Calculated properties

Ir5Rh4Co (space group P4/mmm), (101) surface, 10.6 Å film
functional: DFT (PBEsol)
electron work function: 4.9 eV

(10-10)-oriented In3Pd2Ca3Ge surface (space group No. 189), 19.7-Å-thick slab
functional: vdW-DF-cx
electron work function: 2.6 eV

(110)-oriented AgPd5Sc4 surface (space group No. 123), 4.7-Å-thick slab
functional: DFT (r2SCAN)
electron work function: 3.7 eV

YAuBi2, (101) film, about 8 Å thick ({112} on the underlying tetragonal axes), with Sb for the outermost Bi
functional: DFT (PBEsol)
electron work function: 4.3 eV

GaCuPd, slab cut parallel to the (100) plane, thickness ~8 Å, Ag replacing the outermost Cu atoms
functional: DFT (r2SCAN)
electron work function: 4.4 eV

(101)-oriented CaGe3 surface (space group No. 139), 12.6-Å-thick slab
functional: hybrid DFT (HSE06)
electron work function: 4.1 eV

(010)-oriented CaAs2 surface (space group No. 11), 5.7-Å-thick slab
functional: DFT (PBEsol)
electron work function: 3.8 eV

TaMo2B2 (space group P4/mbm), (100) surface, 9.1 Å film
functional: v2-sregTM
electron work function: 4.6 eV

(101)-oriented Sn3Y5 surface (space group No. 140), 13.5-Å-thick slab
functional: DFT (LDA)
electron work function: 3.6 eV

(001)-oriented Rh3Cr2 surface (space group No. 139), 9.1-Å-thick slab
functional: hybrid DFT (HSE06)
electron work function: 4.4 eV

(100)-oriented Fe2YGe2 surface (space group No. 139), 5.9-Å-thick slab
functional: optB88-vdW
electron work function: 3.9 eV

WNb2S4Se2, Sb-on-Se substitution in a sheet, site fraction 1/8
functional: hybrid DFT (HSE06)
remark: doubtful
electron work function: 6.0 eV

Ta2Nb2Mn (space group I4/mmm), (101) surface, 12.4 Å film
functional: r²SCAN+rVV10
electron work function: 3.6 eV

(11-20)-oriented Ti6NO2 surface (space group No. 162), 5.1-Å-thick slab
functional: DFT (r2SCAN)
electron work function: 3.4 eV

NiY2Ge, slab cut parallel to the (010) plane, thickness ≈ 8 Å, indices referred to the ordered cell, Pt substituted for the outermost Ni
functional: DFT (r2SCAN)
remark: doubtful
electron work function: 3.4 eV

(100)-oriented Al8Nb3 surface (space group No. 12), 9.2-Å-thick slab
functional: DFT (PBEsol)
electron work function: 4.1 eV